Compound & System & Method & Shortest hydrogen bond (O-H···N, from the surface's H to the acceptor) [Å] & Largest change in Si-N bond length on adsorption [Å] & Largest change in Si-H bond length on adsorption [Å] & Largest change in C-N bond length on adsorption [Å] \\
\hline
SiH2(NMe2)2 adsorbed on α-cristobalite SiO2(101) with 4.9 single silanols per nm² & coverage 0.61 per nm², intact & r2SCAN+rVV10 & 1.85 & 0.026 & -0.018 & 0.016 \\